ZnCu2Zr (Fm-3m, #225) by PBEsol → formation energy per atom -0.24 eV per atom
Bi2In6Ti15As (Fmmm, #69) by HSE06 (remark: doubtful: it includes the strain energy of another functional's geometry) → formation energy per atom -0.26 eV per atom
Ga3AlMg4Ba4 (I4mm, #107) by PET-OMAD-S (machine-learned potential) → formation energy per atom -0.27 eV per atom
MnMoNbTa (F-43m, #216) by r²SCAN → formation energy per atom -0.05 eV per atom
Co5RuMoTa (Amm2, #38) by SOGGA → formation energy per atom -0.16 eV per atom
CoRh8 (I4/mmm, #139) by PBEsol (remark: not the ground state) → formation energy per atom 0.03 eV per atom
Zn3Pt3Sc2Zr (Amm2, #38) by BEEF-vdW → formation energy per atom -0.84 eV per atom
V3S4 (C2/m) by r²SCAN (remark: not the ground state) → formation energy per atom -1.24 eV per atom
In5Nb2 (P4/mbm, #127) by r²SCAN → formation energy per atom -0.13 eV per atom
Ta2LiKO6 (R3, #146) by SevenNet-l3i5+D3(BJ) (machine-learned potential) → formation energy per atom -2.69 eV per atom
InAgCa2Se4 (I-42m, #121) by N12 → formation energy per atom -0.95 eV per atom
Nb2HfCN2 (I4mm, #107) by r²SCAN → formation energy per atom -1.27 eV per atom